Computed values

Q: What does r2SCAN on HSE06 geometries give for a zinc dopant on a silicon site (ZnSi) in β-Si₃N₄ (charge 0, spin 1, about Cs symmetry, nucleus: N with 3 Si at 1.73 to 1.76 Å, 2.84 Å from the atom with the most spin, mean of 2 alike)?
A: The ¹⁴N nuclear quadrupole coupling constant is -1.53 MHz and the ∫(ρ↑ − ρ↓) dV over the atom's Voronoi cell is 0.083 electrons.

Q: What does r2SCAN on HSE06 geometries give for the vacancy–oxygen complex (VAl–ON) in AlN (charge -1, spin 1/2, about C1 symmetry, nucleus: N with 4 Al at 1.88 to 1.90 Å, 2.9 Å from the atom with the most spin)?
A: The ¹⁴N nuclear quadrupole coupling constant is -0.04 MHz and the ∫(ρ↑ − ρ↓) dV over the atom's Voronoi cell is 0.030 electrons.